GGA-PBEsol gives rhombohedral Ga₂NiCo₄Ru in R3̄m, no. 166 a volume per atom of 11.6 Å³/atom.